{"compound": "B5N4P", "space_group": "R3m", "system": "-3% biaxial strain in the (0001) plane", "method": "PET-MAD-S 1.6 (machine-learned potential)", "E(ε) − E(0) [meV/atom]": 27.12, "average in-plane stress (tensile positive) [GPa]": -21.91}
{"compound": "MoSTe", "space_group": "R3m, no. 160", "system": "-0.8% biaxial strain in the (0001) plane", "method": "rev-vdW-DF2", "E(ε) − E(0) [meV/atom]": 1.851, "average in-plane stress (tensile positive) [GPa]": -1.644}
{"compound": "In2GaAlO6", "space_group": "R3, no. 146", "system": "+4.5% shear strain between [11-20] and [1-100]", "method": "SevenNet-0 (machine-learned potential)", "E(ε) − E(0) [meV/atom]": 5.421, "shear stress τ [GPa]": 3.446}
{"compound": "hexagonal Fe3Sn", "system": "-0.5% biaxial strain in the (0001) plane", "method": "PET-OMat-S (machine-learned potential)", "E(ε) − E(0) [meV/atom]": 0.585, "average in-plane stress (tensile positive) [GPa]": -1.348}
{"compound": "Pt2Ni2SiGe3", "space_group": "Pm", "system": "+3% biaxial strain in the (001) plane, other dimensions held", "method": "PET-OMat-S (machine-learned potential)", "E(ε) − E(0) [meV/atom]": 24.85, "average in-plane stress (tensile positive) [GPa]": 8.230}
{"compound": "LiFe6Ge4", "space_group": "R-3m, no. 166", "system": "+1.5% biaxial strain in the (0001) plane, other dimensions held", "method": "PET-OMat-S (machine-learned potential)", "E(ε) − E(0) [meV/atom]": 5.673, "average in-plane stress (tensile positive) [GPa]": 4.513}
{"compound": "HFeO2", "space_group": "Pmn21", "system": "+2.4% biaxial strain in the (001) plane, other dimensions held", "method": "SevenNet-l3i5 (machine-learned potential)", "E(ε) − E(0) [meV/atom]": 10.03, "average in-plane stress (tensile positive) [GPa]": 7.460}
{"compound": "akimotoite (MgSiO3)", "space_group": "R-3", "system": "+3% biaxial strain in the (0001) plane", "method": "rigid-ion Morse (force field)", "E(ε) − E(0) [meV/atom]": 22.02, "average in-plane stress (tensile positive) [GPa]": 11.61}
{"compound": "ZnSiN2 (zinc silicon nitride)", "space_group": "P3m1, no. 156", "system": "+1.5% biaxial strain in the (0001) plane", "method": "DFT-PBE", "E(ε) − E(0) [meV/atom]": 5.446, "average in-plane stress (tensile positive) [GPa]": 5.405}
{"compound": "MgHfSi2O7", "space_group": "C2, no. 5", "system": "-2.4% biaxial strain in the (010) plane", "method": "PET-MAD-S 1.6 (machine-learned potential)", "E(ε) − E(0) [meV/atom]": 10.53, "average in-plane stress (tensile positive) [GPa]": -6.188}
{"compound": "Ga4TeSe2S", "space_group": "P3m1, no. 156", "system": "-4.5% biaxial strain in the (0001) plane", "method": "PBE+D3(BJ)", "E(ε) − E(0) [meV/atom]": 38.41, "average in-plane stress (tensile positive) [GPa]": -5.786}
{"compound": "TaNbMo2As4", "space_group": "Pm, no. 6", "system": "-3.6% biaxial strain in the (001) plane, other dimensions held", "method": "PET-OMat-S (machine-learned potential)", "E(ε) − E(0) [meV/atom]": 49.91, "average in-plane stress (tensile positive) [GPa]": -14.02}
{"compound": "CsGaTe2", "space_group": "C2/c, no. 15", "system": "-1% biaxial strain in the (010) plane", "method": "PET-MAD-S 1.6 (machine-learned potential)", "E(ε) − E(0) [meV/atom]": 0.805, "average in-plane stress (tensile positive) [GPa]": -0.325}
{"compound": "AlB3N3P", "space_group": "Cm, no. 8", "system": "+3% biaxial strain in the (001) plane", "method": "GFN1-xTB (tight binding)", "E(ε) − E(0) [meV/atom]": 16.74, "average in-plane stress (tensile positive) [GPa]": 8.282}
{"compound": "WMo3Te8", "space_group": "Pmm2, no. 25", "system": "+1% biaxial strain in the (010) plane", "method": "rev-vdW-DF2", "E(ε) − E(0) [meV/atom]": 2.442, "average in-plane stress (tensile positive) [GPa]": 1.490}
{"compound": "Pb2Sn4S3Se3", "space_group": "P2/m, no. 10", "system": "+1.6% biaxial strain in the (001) plane", "method": "DFT-PBEsol", "E(ε) − E(0) [meV/atom]": 3.148, "average in-plane stress (tensile positive) [GPa]": 1.240}
{"compound": "Al3NPSb", "space_group": "Cm, no. 8", "system": "+1.5% uniaxial strain along [100], other dimensions held", "method": "PET-MAD-S 1.6 (machine-learned potential)", "E(ε) − E(0) [meV/atom]": 2.438, "σ (uniaxial, tension positive) [GPa]": 2.785}
{"compound": "Ni6InAs", "space_group": "P4/mmm, no. 123", "system": "-1.2% biaxial strain in the (100) plane", "method": "DFT-PBEsol", "E(ε) − E(0) [meV/atom]": 2.683, "average in-plane stress (tensile positive) [GPa]": -2.995}
{"compound": "Ge2Bi2Te5", "space_group": "Cm, no. 8", "system": "-2.4% biaxial strain in the (001) plane, other dimensions held", "method": "PET-OMat-S (machine-learned potential)", "E(ε) − E(0) [meV/atom]": 10.16, "average in-plane stress (tensile positive) [GPa]": -2.082}
{"compound": "cubic sodium selenoantimonate", "system": "+1.2% biaxial strain in the (001) plane", "method": "PBE+D3(BJ)", "E(ε) − E(0) [meV/atom]": 0.847, "average in-plane stress (tensile positive) [GPa]": 0.489}
{"compound": "TiSn2S2Se4", "space_group": "P3m1, no. 156", "system": "+2% uniaxial strain along [11-20], other dimensions held", "method": "DFT (LDA)", "E(ε) − E(0) [meV/atom]": 3.403, "σ (uniaxial, tension positive) [GPa]": 2.295}
{"compound": "ZrTiO4 (zirconium titanate)", "space_group": "Cm, no. 8", "system": "+1% biaxial strain in the (001) plane", "method": "rigid-ion Morse (force field)", "remark": "doubtful", "E(ε) − E(0) [meV/atom]": 2.798, "average in-plane stress (tensile positive) [GPa]": 3.174}
{"compound": "GaAl2PAs2", "space_group": "I-4m2", "system": "+3% biaxial strain in the (001) plane", "method": "DFT-PBE", "E(ε) − E(0) [meV/atom]": 13.42, "average in-plane stress (tensile positive) [GPa]": 3.100}
{"compound": "In5P3Sb2", "space_group": "Cm", "system": "+2.4% biaxial strain in the (001) plane", "method": "MACE-MPA-0 (machine-learned potential)", "E(ε) − E(0) [meV/atom]": 7.637, "average in-plane stress (tensile positive) [GPa]": 1.666}